DFT results

formula & symmetry & system & theory & result \\
\hline
Ga2PSb & P3m1 & P3m1 order with 38% unlike pairs & DFT (PBEsol) & E − E(P3m1 order, 25% unlike pairs) 1.963 meV atom⁻¹ \\
TiCr$_2$AlC$_2$ & P6$_3$/mmc & - & PBEsol+SOC & total magnetic moment per atom 0.2 Bohr magnetons per atom \\